AgHg2InS4 [#121] by r2SCAN => calculated energy gap 0.23 eV
ErPdAsP [P4/nmm], (100) surface, 3.9 Å film by PBEsol+SOC (remark: doubtful) => electronic DOS in a window of about ±0.2 eV centered on the Fermi energy 2.058 states/eV per atom
Li7AuN2 [#65], Si atom occupying a N lattice site, 1 of 12 replaced by optB86b-vdW (remark: doubtful: it includes the strain energy of another functional's geometry) => substitution energy E_sub 2.38 eV
Ta2WAlC2 [P3m1], neutral Al vacancy (next to 6 Al, 3 Ta and 3 W), 48-atom cell by r2SCAN => electronic DOS in a window of about ±0.4 eV centered on the Fermi energy 0.314 states/eV per atom
In2Te3 [#1], Sn atom occupying an In lattice site (4-fold site), 1 of 14 replaced by r2SCAN+D3(BJ) (remark: doubtful) => a 4.237 Å, c 10.36 Å, relative change in volume per atom -2.261 %
1T-NbSe2, Sr atom occupying a Nb lattice site, 1 of 9 replaced by BEEF-vdW (remark: doubtful: it includes the strain energy of another functional's geometry) => substitution energy E_sub 0.45 eV
La2Pd6B [P-3m1], (0001) surface, 10.6 Å film by PBEsol => calculated energy gap 0.00 eV
KHI2 [I4/mcm] by HSE06 => shear modulus (VRH average) 4.78 GPa, Hill-averaged Young's modulus 12.22 GPa, elastic stiffness constant C11 18.26 GPa, elastic stiffness constant C12 10.72 GPa, elastic stiffness constant C13 4.21 GPa, elastic stiffness constant C33 12.05 GPa
WAg [Cmme] by r2SCAN => electronic DOS in a window of about ±0.2 eV centered on the Fermi energy 0.458 states/eV per atom, average electron speed at the Fermi level 5.928 10⁵ m/s
TaRhCoZn [I-4m2] by HSE06 => electronic DOS in a window of about ±0.4 eV centered on the Fermi energy 0.262 states/eV per atom
CdSiN2 [#122], (110) surface plane, 13.5 Å thin film by HSE06 => ionization potential 6.21 eV
Pt5Pd3 [#123], (110) surface plane, 3.9 Å thin film by r2SCAN => calculated energy gap 0.00 eV
Mg2Zn3SSe4 [Cm] by PET-OMat-S (machine-learned potential) (remark: without LO-TO splitting) => highest-frequency Γ mode without LO–TO splitting 323 cm-1
ScHf4Rh5 [#123], (110) surface plane, 9.2 Å thin film by r2SCAN+SOC => work function 4.07 eV
MoRu3Si2 [#123], Pt atom occupying a Ru lattice site (13-fold site), 1 of 12 replaced by GAM (remark: doubtful: it includes the strain energy of another functional's geometry) => substitution energy E_sub 0.20 eV
Au2Cu [#139], Hg atom occupying an Au lattice site, 1 of 18 replaced by PBEsol (remark: doubtful) => substitution energy E_sub 0.23 eV